First-principles data

Formula & Symmetry & Case & Theory & Remark & Result \\
\hline
α-quartz silica & P3₂21, No. 154 & interstitial copper, most stable geometry for each charge state & HSE & a doubtful state; it may have changed its form; not checked against measurements & change in formation energy at +2% biaxial strain in the (001) plane (charge -1, Fermi level at the valence band top) -511 meV \\
O vacancy with added 2 F near the interface of Si4O5N2 on Si(001) & - & 0.3 Å into the a-Si₄O₅N₂ from interface 1 & r²SCAN & one site in one model; not checked against measurements & passivation reaction energy (negative if exothermic) exchanging atoms with F2 molecules (Fermi level at mid-gap of Si) -8.48 eV; passivation reaction energy (negative if exothermic) from 2 HF, releasing H2 (Fermi level at mid-gap of Si) -2.85 eV \\
bare α-Al2O3(0001) & - & ordered monolayer of the thiol C6H5F9S (R-SH → RS* + H*, R = 1H,1H,2H,2H-perfluorohexyl, H* on a surface anion), 2.04 molecules per nm², 2 per cell & rev-vdW-DF2 & - & number of gauche bonds in the tails 2 per cell; mean number of bonds to the surface 2 per molecule; mean bond length from the molecule's F to the surface's Al 1.98 Å; mean bond length from the molecule's S to the surface's Al 2.24 Å \\
gaseous AlF(OH)2 & - & name: fluorodihydroxoaluminium & ωB97M-V//ωB97X-D3(BJ) & - & Al 3s share of the extra electron's orbital in the relaxed anion 35 %; Al 3p share of the extra electron's orbital in the relaxed anion 27 %; O 2p share of the extra electron's orbital in the relaxed anion 11 %; share of the extra electron's orbital in the relaxed anion that lies outside the free atoms' occupied shells 19 %; root-mean-square radius of the extra electron's orbital in the relaxed anion 2.3 Å \\
T-phase (P42/nmc) Hf₀.₅Zr₀.₅O₂ (112) film with 8 layers of metal ions and vacuum on both sides & - & indexing cell: 3.6 × 3.6 × 5.2 Å, cation order: alternating Hf/Zr planes, biaxial strain: -3%, adsorbates: none & r2SCAN+rVV10 & not checked against measurements; the film left that phase as it relaxed, and what it became depends on the search & mean bond length in cation layer 1 (counted from the surface, mean of both faces) 2.096 Å; mean bond length in cation layer 2 (counted from the surface, mean of both faces) 2.107 Å; mean bond length in cation layer 3 (counted from the surface, mean of both faces) 2.132 Å; mean bond length in cation layer 4 (counted from the surface, mean of both faces) 2.118 Å \\
V_O with added N near the a-SiO₂/a-InGaZnO₄ interface (model 2) & - & 1.8 Å into the a-SiO₂ from interface 2 & HSE & one site in one model & net spin moment (charge state +1) 0.00 μB; length of the N atom's shortest bond, to O (charge state +1) 1.502 Å; intrinsic atomic orbital (IAO) charge of the N atom (charge state +1) -0.67 e \\
HF* on Si-terminated NbSi₂(101̄2) & - & - & r2SCAN+rVV10//rev-vdW-DF2 & the same calculation in rev-vdW-DF2 missed its lab check on binding energies & harmonic free energy of adsorption at 10 Pa (200 °C) 0.69 eV; harmonic free energy of adsorption at 10 Pa (300 °C) 0.88 eV; harmonic free energy of adsorption at 10 Pa (400 °C) 1.06 eV \\
the reaction Al(N(CH3)2)(CH3)* → Al(CH3)* + N(CH3)2* on Mo(110) & - & - & harmonic transition-state theory on optB88-vdW//rev-vdW-DF2 & the same calculation in rev-vdW-DF2 missed its lab check on barriers & log10 of the forward rate constant in s⁻¹ (200 °C) 9.2; log10 of the forward rate constant in s⁻¹ (300 °C) 9.8; log10 of the forward rate constant in s⁻¹ (400 °C) 10.2; log10 of the backward rate constant in s⁻¹ (300 °C, per site at unit coverages) 7.8 \\
unsupported (112̄0) nanosheet of 10 cation layers taken from the wurtzite polymorph of AlN (P6_3mc) & - & H₂O coverage of 4 per 27 Å² on each side & one-shot HSE06 on r2SCAN+rVV10 orbitals and geometries & not checked against measurements; some molecules are loosely bound and turn easily; sensitive to the arrangement of H; the k-mesh can miss a band edge & ionisation energy (mean of both faces) 7.65 eV; electron affinity (mean of both faces) 1.97 eV; computed band gap (counting any surface states) 5.67 eV \\
gaseous SiCl2(thf)⁺ & - & doublet, cation of: dichloro(tetrahydrofuran)silicon & ωB97X-D3(BJ) & - & Si-Cl distance (center to ligand) 2.011 Å; Si-O distance 1.755 Å; Cl-Si-Cl angle 114 degrees; smallest Cl-Si-O angle 104 degrees; largest Cl-Si-O angle 105 degrees \\
formation of CNH* and H* from CNH₂* on the Mo/N-terminated β-Mo₂N(001) slab & - & - & rev-vdW-DF2 & - & N-H distance in the transition state (breaking bond) 1.52 Å; magnitude of the transition state's imaginary frequency (rigid slab) 1108 cm-1; net Bader charge on the adsorbate in the transition state -1.06 e; zero-point correction to the forward barrier -0.20 eV \\
O atom elimination from PbOCl upon gas-phase electron capture to leave the PbCl⁻ anion & - & - & PBE0-D3(BJ)//ωB97X-D3(BJ) & not checked against measurements & thermochemical threshold energy at 0 K 1.39 eV \\
copper & Fm3̄m, No. 225 & interstitial nitrogen, N₂ partial pressure of 1 bar, provided no compound precipitates & RPBE on rescaled r2SCAN geometries & the same calculation in r2SCAN missed its lab check on heats of solution & log10 of the solubility in N atoms per host atom (100 °C) -36.4; log10 of the solubility in N atoms per host atom (400 °C) -22.2; log10 of the solubility in N atoms per host atom (800 °C) -15.5 \\
gas-phase reaction RuI3 → RuI2 + I & - & - & PBE0-D3(BJ) & - & Ru-I distance to the leaving ligand in the reactant 2.523 Å; total Wiberg-Mayer bond order to the leaving ligand 0.92; relaxed force constant of the bond that breaks 178 N/m; Bader charge on the leaving ligand in the reactant -0.26 e; electronic dissociation energy to unrelaxed fragments 240 kJ/mol \\
gas-phase reaction GaF3(SMe2) → GaF3 + Me2S & - & - & r2SCAN-D4//PBE0-D3(BJ) & this method missed its lab check & bond dissociation enthalpy at 298 K 135.8 kJ/mol \\
H₂S on the hydroxylated (111) surface of cubic bixbyite Y₂O₃, 3.1 bridging OH nm⁻² & - & adsorbed as the whole molecule, 0.52 per square nanometre & RPBE-D3//r2SCAN+rVV10 & not checked against measurements; at best metastable, as a reacted form is lower in r2SCAN+rVV10 & adsorption energy (negative if bound) -0.59 eV \\